DFT results

With rev-vdW-DF2, we obtain for SiHI* → SiI* + H* on Ru/Si-terminated RuSi(110) with the CsCl structure a Si-H bond length in the transition state (breaking bond) of 3.37 Å, a TS imaginary mode frequency with a frozen slab (absolute value) of 461 1/cm, a net adsorbate charge at the transition state from Bader analysis of 0.28 e and a zero-point vibrational energy correction to the forward reaction barrier of -0.08 eV.
With rev-vdW-DF2, we obtain for SiH₂N(CH₃)₂(a) → SiHN(CH₃)₂(a) + H(a) on the W(110) facet a Si-H bond length in the transition state (breaking bond) of 1.98 Å, a TS imaginary mode frequency with a frozen slab (absolute value) of 420 1/cm and a net adsorbate charge at the transition state from Bader analysis of -0.46 e.
With rev-vdW-DF2, we obtain for H loss from Si₃H₈* to give SiH₃SiHSiH₃* and H* on the Si-terminated (210) facet of TiSi (axis convention b < c < a) (remark: it probably has a faster way to split) a Si-H bond length in the transition state (breaking bond) of 2.40 Å, a TS imaginary mode frequency with a frozen slab (absolute value) of 679 1/cm, a net adsorbate charge at the transition state from Bader analysis of -1.31 e and a zero-point vibrational energy correction to the forward reaction barrier of -0.14 eV.
With rev-vdW-DF2, we obtain for SiH₂F(ads) → SiHF(ads) + H(ads) on Si-terminated TaSi₂(10-12) (remark: the surface itself rearranges) a Si-H bond length in the transition state (breaking bond) of 2.01 Å, a TS imaginary mode frequency with a frozen slab (absolute value) of 464 1/cm, a net adsorbate charge at the transition state from Bader analysis of -0.62 e and a zero-point vibrational energy correction to the forward reaction barrier of -0.09 eV.
With rev-vdW-DF2, we obtain for the reaction SiHOH* → SiOH* + H* on Mo/Si-terminated tetragonal MoSi2(110) a Si-H bond length in the transition state (breaking bond) of 3.05 Å, a TS imaginary mode frequency with a frozen slab (absolute value) of 422 1/cm, a net adsorbate charge at the transition state from Bader analysis of -0.81 e and a zero-point vibrational energy correction to the forward reaction barrier of -0.04 eV.
Calculations on the decomposition of the SiH adsorbate to H and Si adatoms on silicon-terminated tetragonal WSi₂(112) with rev-vdW-DF2 yield a Si-H bond length in the transition state (breaking bond) of 2.09 Å, a TS imaginary mode frequency with a frozen slab (absolute value) of 100 1/cm, a net adsorbate charge at the transition state from Bader analysis of -0.38 e and a zero-point vibrational energy correction to the forward reaction barrier of -0.05 eV.
Calculations on Si₃H₈* → SiH₃SiHSiH₃* + H* on Si-terminated C54-TiSi₂(111) with 10.3 Cl/nm² preadsorbed (1.36 nm² cell) with rev-vdW-DF2 (remark: the layer has a lower arrangement that the search missed; the surface itself rearranges; counts from the reactant's rearranged layer; the top may be too high, as its layer is in a higher form than the reactant's; may include a further rebuilding of the surface) yield a Si-H bond length in the transition state (breaking bond) of 1.77 Å, a TS imaginary mode frequency with a frozen slab (absolute value) of 498 1/cm, a net adsorbate charge at the transition state from Bader analysis of -0.06 e and a zero-point vibrational energy correction to the forward reaction barrier of -0.06 eV.
Calculations on the dissociation of adsorbed SiH into adsorbed H and Si on Co(0001) with rev-vdW-DF2 (remark: the saddle is mainly another motion than the bond's breaking) yield a Si-H bond length in the transition state (breaking bond) of 1.54 Å, a TS imaginary mode frequency with a frozen slab (absolute value) of 599 1/cm, a net adsorbate charge at the transition state from Bader analysis of 0.19 e and a zero-point vibrational energy correction to the forward reaction barrier of -0.05 eV.
Calculations on SiHI₃(ads) → SiI₃(ads) + H(ads) on Si-terminated CoSi₂(111) with rev-vdW-DF2 (remark: the saddle is mainly another motion than the bond's breaking) yield a Si-H bond length in the transition state (breaking bond) of 1.62 Å, a TS imaginary mode frequency with a frozen slab (absolute value) of 133 1/cm, a net adsorbate charge at the transition state from Bader analysis of -0.07 e and a zero-point vibrational energy correction to the forward reaction barrier of -0.07 eV.
Calculations on SiH₂N(CH₃)₂(ads) → SiHN(CH₃)₂(ads) + H(ads) on Si-terminated Mo₃Si(110) with rev-vdW-DF2 yield a Si-H bond length in the transition state (breaking bond) of 2.53 Å, a TS imaginary mode frequency with a frozen slab (absolute value) of 445 1/cm, a net adsorbate charge at the transition state from Bader analysis of -0.70 e and a zero-point vibrational energy correction to the forward reaction barrier of -0.08 eV.
Calculations on the splitting of surface-bound SiH₂N(C(CH₃)(NCH₃))(CH₃) into surface-bound SiHN(C(CH₃)(NCH₃))(CH₃) and one hydrogen adatom on the (111) face of nickel with rev-vdW-DF2 yield a Si-H bond length in the transition state (breaking bond) of 2.01 Å, a TS imaginary mode frequency with a frozen slab (absolute value) of 549 1/cm, a net adsorbate charge at the transition state from Bader analysis of -0.10 e and a zero-point vibrational energy correction to the forward reaction barrier of -0.10 eV.
Calculations on Si₂H₆(ads) → SiH₃SiH₂(ads) + H(ads) on acetylacetonate-covered Ir(111) (3.1 ligands/nm²) (1.61 nm² cell, acac: acetylacetonate) with rev-vdW-DF2 (remark: the layer has a lower arrangement that the search missed; the barrier may be too high, as the path starts above the reactants' lowest state; the layer rearranges into a higher form than its reference, and a lower one may exist; the search may have missed a lower arrangement of the layer; the saddle is mainly another motion than the bond's breaking) yield a Si-H bond length in the transition state (breaking bond) of 1.56 Å, a TS imaginary mode frequency with a frozen slab (absolute value) of 76 1/cm, a net adsorbate charge at the transition state from Bader analysis of 0.01 e and a zero-point vibrational energy correction to the forward reaction barrier of -0.05 eV.